DFT results

When unstrained BaSi2 (orthorhombic BaSi2 type, Pnma) is measured, the band gap is 1.3 eV (300 K, indirect). According to rSCAN, BaSi2 (P6/mmm, No. 191) (-3% biaxial strain in the (11-20) plane, other dimensions held) has a calculated band gap of 0.00 eV.
According to GGA-PBEsol, InAuCu2Sn8 (I4/mmm, No. 139) has a calculated band gap of 0.00 eV.
At the HSE level, ordered Si0.875Sn0.125 (I-42m, No. 121) shows a calculated band gap of 1.02 eV.
At the TASK level, ThCdNAs (R-3m, No. 166) (-0.75% uniaxial strain along [11-20]) shows a calculated band gap of 1.27 eV.
At the HSE level, Rb2ZrCl2Br4 (C2/m, No. 12) (+2% uniaxial strain along [010], other dimensions held) shows a calculated band gap of 4.09 eV.
In experiments on NiWO4 (wolframite, P2/c), the band gap is 2.97 eV. At the AM05 level, NiWO4 (P-1, No. 2) (remark: not the ground state) shows a calculated band gap of 0.30 eV.
According to LDA, SrMn2Sn2 (I4/mmm, No. 139) has a calculated band gap of 0.00 eV.
At the HSE level, Sr2Ge (Fm-3m, No. 225) shows a calculated band gap of 0.77 eV.
According to r²SCAN, ZnV4GaC2 (P-6m2, No. 187) has a calculated band gap of 0.00 eV.
At the HSE level, HfMo2N (Cmmm, No. 65) (on the lattice of HfTi2N) shows a calculated band gap of 0.00 eV.
According to r²SCAN, Cu2PtAl3 (Cmmm, No. 65) has a calculated band gap of 0.00 eV.
At the BEEF-vdW level, L12 PtNi3 (Pm-3m, No. 221) shows a calculated band gap of 0.00 eV.
At the PBE0 level, RaZrO3 (Pm-3m) shows a calculated band gap of 5.44 eV.
At the r²SCAN0+SOC level, KZrAsO5 (C2/c, No. 15) shows a calculated band gap of 6.21 eV.
At the WC level, Bi2InS4Cl (C2/m, No. 12) shows a calculated band gap of 1.59 eV.
At the GW (G0W0@PBEsol) level, Zn2PbSeS3 (Cm, No. 8) (on the lattice of Zn2SnSeS3) shows a calculated band gap of 1.33 eV.
At the HSE level, ordered Cs0.5RbNa1.5Sb (R-3m, No. 166) shows a calculated band gap of 0.88 eV.
At the LC-ωPBE level, InGa5NP4As (R3, No. 146) shows a calculated band gap of 5.73 eV.
At the HSE level, SrCr2Sb2 (P-3m1, No. 164) shows a calculated band gap of 0.00 eV.
At the LDA level, InAl5P3Sb3 (P3m1) shows a calculated band gap of 0.00 eV.
Measurements on unstrained GeBi2Te4 (R-3m) find a band gap of 0.2 eV (0 K). At the r²SCAN+rVV10 level, GeBi2Te4 (R-3m, No. 166) (-0.75% uniaxial strain along [1-100]) shows a calculated band gap of 0.81 eV.
In experiments on unstrained TaN (ε, hexagonal, P-62m), the band gap is 0 eV (a metal, no gap). At the evGW0@PBEsol level, TaN (I41md) (+2.4% biaxial strain in the (001) plane, other dimensions held) shows a calculated band gap of 0.94 eV.
According to HSE06+D3(BJ), ordered Ti0.25Hf0.75S0.25Se1.75 (P3m1, No. 156) has a calculated band gap of 0.51 eV.
At the optB88-vdW level, BaCa2F6 (Immm, No. 71) (on the lattice of BaPb2F6) shows a calculated band gap of 6.00 eV.